[r2SCAN] MnPd6Al (P4/mmm), neutral aluminum on the manganese site (Al_Mn), 32-atom supercell, elemental reference states: formation energy = -0.9 eV
[rVV10] InGaSSe (R3m), neutral indium on the selenium site (In_Se) (next to 3 In), 32-atom supercell, elemental reference states (remark: doubtful): formation energy = 2.2 eV
[PET-OMat-S (machine-learned potential)] InAl5As5Sb (Cm), neutral indium self-interstitial (In_i), 36-atom supercell, elemental reference states: formation energy = 2.3 eV
[r2SCAN] Y2Pt2Bi (P4/mbm), neutral yttrium monovacancy (V_Y), 30-atom supercell, elemental reference states: formation energy = 4.1 eV
[revTPSS] Ta13Nb3 (Amm2), neutral tantalum monovacancy (V_Ta) (site 3 of 7), 32-atom supercell, Ta-rich conditions (remark: doubtful: it includes the strain energy of another functional's geometry): formation energy = 3.4 eV
[r2SCAN] PdCo7Si2Ge2 (Pm), neutral germanium monovacancy (V_Ge) (site 2 of 2), 24-atom supercell, elemental reference states: formation energy = 1.7 eV
[r2SCAN+SOC] BaRhCu2 (R3m), neutral Rh-on-Cu antisite (site 2 of 2), 32-atom cell, from the pure elements (remark: doubtful: it includes the strain energy of another functional's geometry): formation energy = -0.1 eV
[SOGGA] Ga3BP4 (Amm2), neutral phosphorus self-interstitial (P_i), 32-atom supercell, elemental reference states (remark: doubtful: it includes the strain energy of another functional's geometry): formation energy = 0.6 eV
[r2SCAN+rVV10] Ti3Al (I4/mmm), neutral Ti vacancy (site 1 of 2), 36-atom cell, Ti-rich: formation energy = 2.7 eV
[SOGGA11] Ti6Ga2C (P-62m), neutral hydrogen interstitial defect (H_i), 27-atom supercell, elemental reference states (remark: doubtful: it includes the strain energy of another functional's geometry): formation energy = -0.4 eV
[HSE06] Ti4Si2CN (P-3m1), neutral N vacancy, 32-atom cell, from the pure elements (remark: doubtful: it includes the strain energy of another functional's geometry): formation energy = 4.3 eV
[r2SCAN] Ca2Ru3O8 (C2/m), neutral copper interstitial defect (Cu_i), 26-atom supercell, elemental reference states (remark: doubtful: it includes the strain energy of another functional's geometry): formation energy = 1.1 eV
[PBEsol] Ba8Bi5Se (I-4), neutral barium self-interstitial (Ba_i), 28-atom supercell, elemental reference states: formation energy = -0.1 eV
[r2SCAN] Sr2AuSb (P4/mmm), neutral gold on the strontium site (Au_Sr), 32-atom supercell, elemental reference states: formation energy = 2.7 eV
[MACE-MPA-0 (machine-learned potential)] Ti5Ge3O (P6_3/mcm), neutral oxygen monovacancy (V_O), 36-atom supercell, elemental reference states: formation energy = 4.7 eV
[HSE06] CaY3Si8 (P-4m2), neutral silicon monovacancy (V_Si) (site 3 of 4), 24-atom supercell, elemental reference states (remark: doubtful: it includes the strain energy of another functional's geometry): formation energy = -0.6 eV